r2SCAN predicts that LaNiAs2 (space group I-4m2) has a bulk elastic modulus of 99 GPa.

r2SCAN+U+rVV10 shifted to the HSE06 gap gives K3NaVBr6 (space group R-3m) a direct absorption onset at α = 1 μm⁻¹ of 4.94 eV, a calculated absorption onset energy minus bandgap of 1.12 eV, a direct absorption onset at α = 10 μm⁻¹ of 5.67 eV, an optical absorption coefficient for vertical transitions at a wavelength of 589 nm of 0.00 per μm and a η_max of an ideal 0.5 μm thick solar cell (direct transitions only) of 0.0 %.